Calculated properties

compound; space group; case; theory; remark; result
free-standing ZrO₂ slab (parent phase: polar orthorhombic Pca21, orientation: (010), cation layers: 6); -; c-polar, 2×1 surface cell (54 Å²), clean faces, 1 Sr_Zr + 1 V_O, in the middle of the film; r2SCAN+rVV10; not checked against measurements; "mean effective coordination number of Sr 7.2; mean bond length of Sr 2.477 Å; mean Bader charge of Sr 1.60 e; shortest distance from Sr to O vacancy 4.07 Å; mean change in the bond vectors far from the dopants 0.12 Å"
O₄SnZn₂; No. 91; rhenium replacing zinc, at the 4a Wyckoff position, CN = 6 (O), d_avg = 2.13 Å, Δμ_i = 0 for all exchanged species, referenced to the pure elements; rev-vdW-DF2 with HSE06 band edges; not checked against measurements; "formation energy with Fermi level in mid gap 0.40 eV; most stable charge with Fermi level in mid gap 2 e"
amorphous Si2N2O with 1.7 NH2, 3.4 OH and 3.4 NH per nm², after adsorbing 6.8 HCl per nm²; -; removal of one surface atom as SiCl4(g), 1.18 nm² cell; rev-vdW-DF2//r2SCAN+rVV10; "not checked against measurements; a rebuilt layer, which a real surface needn't reach; an upper bound; one patch of a glass that a learned potential made; the starting surface has a lower form"; removal energy (at the easiest site found, with any ligands taken from the surface) 4.76 eV
hydroxylated (010) surface of β-Ga₂O₃ with OH densities of 5.8 nm⁻² (terminal) and 5.8 nm⁻² (bridging); -; "Ga atom (in C4H10GaO3; bonded to 2 C, and to 2 O of the surface) of the adsorbed product of the step O-GaEt2* + O3 → O-GaEt(CH2CH2-OOOH)* (earlier: GaEt3 binds at O-H and loses Et as C2H6), adsorbate coverage of 0.73 per nm²"; r2SCAN on r2SCAN+rVV10 geometries; the product may have lower forms; "Bader charge of Ga (ground state) 1.50 e; Bader charge of Ga (with the core hole, counting its charge) 1.80 e; adsorbate's gain of Bader electrons with the core hole (which overstates the charge transfer) 0.26"
bare monoclinic ZrO2(-111); -; ordered monolayer of the phosphonic acid C6H6F9O3P (R-PO(OH)2 → RPO3H* + H*, R = 1H,1H,2H,2H-perfluorohexyl, H* on a surface anion), 3.38 molecules per nm², 3 per cell; rev-vdW-DF2; "this kind of calculation missed its lab check; such changes were mostly too negative"; change in work function on coating (the step in the vacuum level, with no band bending) 0.48 eV
InAlP₂ (P-4m2) at a substitutional Si doping level of 1.4×10²¹/cm³ (12.5% of In positions); -; chemically ordered alloy, periodic neutral impurities, r2SCAN lattice of the undoped host, spin-orbit coupling neglected; TASK on r2SCAN geometries; "the same calculation in HSE06 missed its lab check; the band edge that is followed isn't the host's outermost in this method"; calculated change in the band gap on doping (between the host-like band edges) -0.148 eV
C; No. 227; oxygen–vacancy pair (V_C–O_C), charge +1, spin 1/2, about Cs symmetry, nucleus: C with 4 C at 1.54 to 1.56 Å, 2.43 Å from the atom with the most spin, mean of 2 alike; HSE06; may be spin-contaminated; "isotropic ¹³C hyperfine coupling a 28.5 MHz; axial ¹³C hyperfine coupling b (A∥ = a + 2b) 4.54 MHz; net spin on the atom (in its Voronoi cell) 0.034 electrons; net s spin on the atom (in its PAW sphere) 0.004 electrons; net p spin on the atom (in its PAW sphere) 0.022 electrons"
cubic Y2O3; Ia-3; Ca on Y's site next to Zr on Y's site, charge -1, spin 1/2, on the Y site with 6 O at a mean 2.28 Å and the Y site with 6 O at a mean 2.28 Å, about C1 symmetry, nucleus: Y with 6 O at 2.24 to 2.39 Å, 3.8 Å from the atom with the most spin; r2SCAN on HSE06 geometries; "hardly checked against measurements for such a metal; the orbital term is left out, and may be large; the isotropic part lacks core polarization"; "isotropic ⁸⁹Y hyperfine coupling a -12.4 MHz; axial ⁸⁹Y hyperfine coupling b (A∥ = a + 2b) -2.51 MHz"
the reaction C2H2* → CHC* + H* on Al/Ir-terminated IrAl(110) precovered with 15.6 Al per nm²; -; 1.02 nm² cell; r2SCAN+rVV10//rev-vdW-DF2; the same calculation in rev-vdW-DF2 missed its lab check on clean surfaces' barriers; "activation barrier from the adsorbed reactant 1.81 eV; reverse activation barrier from the separately adsorbed products 0.93 eV; energy of the transition state relative to the gas-phase reactant -0.68 eV; energy of the transition state less that on the clean surface, both relative to the gas 0.70 eV"
CH₂CH(CH₂)O* → CH₂CH(CH)O* + H* on Ir(100); -; -; harmonic transition-state theory on optB88-vdW//rev-vdW-DF2; the same calculation in rev-vdW-DF2 missed its lab check on barriers; "log10 of the forward rate constant in s⁻¹ (200 °C) 7.1; log10 of the forward rate constant in s⁻¹ (300 °C) 8.2; log10 of the forward rate constant in s⁻¹ (400 °C) 8.9; log10 of the backward rate constant in s⁻¹ (300 °C, per site at unit coverages) 7.1"
CHC(ads) on Ni₂Al₃(101̄1) with Al termination; -; -; optB88-vdW//rev-vdW-DF2; the same calculation in rev-vdW-DF2 missed its lab check; formation energy (against CH4(g) and H2(g)) 2.59 eV
the gas-phase oxidative addition RuH2(PF3)3 + SiH2Cl2 → RuH3(SiHCl2)(PF3)3; -; -; PBE0-D3(BJ) on a saddle from the learned potential OrbMol-v2; "not checked against measurements; DFT didn't confirm this saddle"; transition-state electronic energy relative to the separated reactants (singlet path, step 2 of 2) -120.4 kJ/mol